DFT results

a collision-limit estimate on r2SCAN-D4//PBE0-D3(BJ) with Lindemann falloff predicts that the gas-phase reaction SiBr3Cl → SiBr3 + Cl (remark: not checked against measurements) has a log10 of an upper bound on the rate constant in s⁻¹ (300 °C, in 100 Pa of N2) of -21.8.
PBEsol gives the point defect Pt_{i} in ordered Hf0.5Zr0.5O2 [Pc] (ordered alloy, lowest-energy configuration along the migration path) (remark: a rival form or path lies close; not checked against measurements) a relaxation volume (charge +2, Fermi level at the valence band top) of 19.6 Å³ and a relaxation volume (charge +2, Fermi level at the conduction band bottom) of 24.1 Å³.
r2SCAN predicts that N occupying the oxygen site in amorphous 4:2:3 In-Ga-Zn oxide (nearest neighbors of the original O atom: Ga (1.88 Å), Zn (2.05 Å), Zn (2.06 Å), In (2.41 Å)) (remark: a learned potential made the glass; not checked against measurements, and a related check on crystals missed; one site in one model) has a transition level above valence band (+1/-1) of 0.26 eV.
rev-vdW-DF2 on r2SCAN+rVV10 geometries predicts that the reaction Si-C + HBr → Si-Br + H-C of one molecule with one Si-C bond in amorphous SiCN:H dielectric whose H atomic fraction is 39% (represented by Si36N22C28H54) (lowest identified by screening such bonds) (remark: barely checked against measurements; the glass is a bond-switching model; probably about 0.2 eV too low, to judge by coupled cluster on molecules; the molecule may have easier ways to react) has a transition-state energy (relative to the free gas and the empty glass) of -0.19 eV.
r2SCAN gives the point defect Te_{O} in beta-gallium(III) oxide (at the O site with 3 Ga neighbors (average distance 1.91 Å), spin moment 0 μB in the +4 charge state and 1 μB in the +3 charge state) (remark: the same atoms are lower as another defect; one charge is never the lowest (negative U)) a mass-weighted displacement ΔQ between the charge states (+4/+3) of 5.08 amu^½ Å and a largest displacement of an atom between the charge states (+4/+3) of 0.74 Å.
HISS predicts that V_O defect in the interface region of SiO2 on GaN(1-100) (4.3 Å from interface 2 on the amorphous SiO2 side, site bound to 2 Si, Fermi energy at the GaN valence band edge, chemical potential from molecular O2) (remark: one site in one model; not converged with the cell's size; not checked against measurements) has a formation energy (charge +2) of 0.25 eV.
HSE06 predicts that a nearest-neighbor V_{N}–Fe_{Ga} pair in wurtzite gallium nitride [P6_3mc] (charge +1, spin 5/2, about Cs symmetry, nucleus: Ga with 4 N at 1.94 to 1.97 Å, 3.18 Å from the atom with the most spin, mean of 2 alike) (remark: the isotropic part lacks core polarization) has an isotropic ⁶⁹Ga hyperfine coupling a of 7.96 MHz and an axial ⁶⁹Ga hyperfine coupling b (A∥ = a + 2b) of 1.10 MHz.
LAK on r2SCAN geometries predicts that an O atom (bonded to 1 Ga and 2 Zn at 1.86 to 1.90 Å) in amorphous InGaZnO4 (cooled at 3 K/ps) (defect-free, quenched sample 4) (remark: such values missed their lab check; a learned potential made the glass) has a quadrupole coupling C_Q of ¹⁷O of 3.76 MHz.
harmonic transition-state theory on r2SCAN+rVV10//rev-vdW-DF2 predicts that the reaction TiCpCl3* → TiCpCl2* + Cl* on Si-terminated C49-TiSi2(021) (axes a < c < b) (remark: the same calculation in rev-vdW-DF2 missed its lab check on barriers; DFT didn't follow the whole path) has a log10 of the forward rate constant in s⁻¹ (200 °C) of 10.2, a log10 of the forward rate constant in s⁻¹ (300 °C) of 10.6, a log10 of the forward rate constant in s⁻¹ (400 °C) of 10.8 and a log10 of the reaction probability per collision from the gas (300 °C) of -0.7.
harmonic transition-state theory on RPBE//rev-vdW-DF2 gives the reaction Al(CH3CH(CH2)CH3)3F* → Al(CH3CH(CH2)CH3)3* + F* on Al/Rh-terminated RhAl(110) a log10 of the forward rate constant in s⁻¹ (200 °C) of -1.6, a log10 of the forward rate constant in s⁻¹ (300 °C) of 0.9, a log10 of the forward rate constant in s⁻¹ (400 °C) of 2.6 and a log10 of the backward rate constant in s⁻¹ (300 °C, per site at unit coverages) of 5.0.
ωB97M-V//ωB97X-D3(BJ) gives the gas-phase dissociation AlHPh⁻ → AlPh⁻ + H (remark: not checked against measurements) a dissociation energy at 0 K of 2.98 eV.
HSE06 predicts that a nearest-neighbor O_{i}–V_{Si} pair in beta-silicon nitride (+3 charge state, S = 1/2, symmetry close to C1) has a net spin on all the N atoms of 0.89 electrons, a net spin on all the O atoms of 0.05 electrons and a net spin on all the Si atoms of 0.05 electrons.
r2SCAN+rVV10 gives the reaction O-H* + Ru(tmm)(CO)3 → O-Ru(CO)3(tmm·H)* (Ru(tmm)(CO)3 = tricarbonyl(trimethylenemethane)ruthenium) at a full inhibitor layer of acetylacetone (enol) (bound by Hacac + OH* → C5H7O2* + H2O; 2.8 per nm²), less one molecule per cell, on native copper oxide modeled as Cu2O(100) with 5.6 bridging OH nm⁻² (1.43 nm² supercell) (remark: not checked against measurements) a transition-state energy (relative to the separated reactants) of 0.50 eV, an activation barrier (from the adsorbed state) of 1.14 eV, a shift of the transition-state energy by the inhibitor (inhibited less uninhibited surface, each at its best site) of 0.31 eV and a reaction energy (from the separated reactants to the adsorbed products) of -0.19 eV.
HSE06-D3(BJ)//r2SCAN+rVV10 predicts that the reaction O-H* + TiBr4 → O-TiBr3* + HBr (first ligand exchange) on α-cristobalite SiO2(101) surface with 4.9 single silanol groups/nm² (1.63 nm² supercell) (remark: r2SCAN+rVV10 missed its lab check on barriers) has an activation barrier (from the adsorbed state) of 0.66 eV, a transition-state energy (relative to the separated reactants) of -0.18 eV, a reverse barrier (from the adsorbed products) of 0.72 eV and an overall barrier (largest rise from any state to a later one, desorption included) of 0.66 eV.
LDA predicts that Be-doped wurtzite ZnO with Be on 41.7% of cation sites (zero pressure, one Zn28Be20O48 SQS) (remark: not checked against measurements) has a longitudinal sound speed along c at open circuit of 7.69 km/s.
optB88-vdW//r2SCAN+rVV10 predicts that the reaction Ru(tmm)(CO)3 → Ru(tmm)(CO)2* + CO (Ru(tmm)(CO)3 = tricarbonyl(trimethylenemethane)ruthenium) at a full inhibitor layer of trimethoxy(propyl)silane (bound by Si(nPr)(OMe)3 + H* → SiC5H13O2* + CH4O; 2.0 per nm²), less one molecule per cell, on amorphous TiO2 surface with an OH density of 4.1 nm⁻² (1.46 nm² supercell) (remark: not checked against measurements; an unconfirmed saddle; one patch of a glass that a learned potential made) has a transition-state energy (relative to the separated reactants) of 1.03 eV, an activation barrier (from the adsorbed state) of 2.06 eV and a shift of the transition-state energy by the inhibitor (inhibited less uninhibited surface, each at its best site) of 0.31 eV.